DFT results

Within ωB97X-D3(BJ), the TS for the abstraction SiH2Cl2 + GeH3 → SiH2Cl + GeH3Cl in the gas phase (S = 1/2 pathway) is found to have a r(Si–Cl) for the bond being broken of 2.51 Å, a Mayer bond order of the breaking Si–Cl bond of 0.48, a forming Ge–Cl bond length of 2.44 Å and a Mayer bond order of the developing germanium–chlorine bond of 0.54.
Within ωB97X-D3(BJ), the reactant complex for gas-phase oxidative addition of SiH2Cl2 to Mo(CH2CHCHCH2)2 to give Mo(CH2CHCHCH2)2(SiH2Cl)Cl (2S+1 = 3) is found to have an interatomic distance R(Si-Cl) for the bond cleaved during the reaction of 2.08 Å, a MBO of the Si–Cl bond that breaks in the reaction of 0.97, a Mo–Si separation for the bond created by the reaction of 3.36 Å, a bond order (Mayer) of the Mo–Si bond formed on going from reactants to products of 0.08, a Mo–Cl separation for the bond created by the reaction of 2.54 Å and a bond order (Mayer) of the Mo–Cl bond formed on going from reactants to products of 0.38.